DFT-LDA predicts that cadmium metastannate (C2/m) (under biaxial strain of +1% in the (001) plane) has a lattice parameter along the a axis of 14.06 Å, a lattice parameter b of 3.292 Å, a length of lattice vector c of 6.088 Å, a mass density of 6.823 g/cc, a mean nearest-neighbour distance of 2.039 Å and a shortest O nearest-neighbour distance of 1.965 Å. In experiments on unstrained CdSnO3 (perovskite type, Pnma), the density is 7.615 g/cm³ (X-ray cell volume). r²SCAN gives Si5CGe4 (R3m) (+2% uniaxial strain along [1-100]) a lattice parameter along the a axis of 3.826 Å, a length of lattice vector c of 46.43 Å, a mass density of 3.800 g/cc, a mean nearest-neighbour distance of 2.267 Å, a shortest C nearest-neighbour distance of 2.015 Å and a maximum distance from C to its first-shell neighbors of 2.347 Å.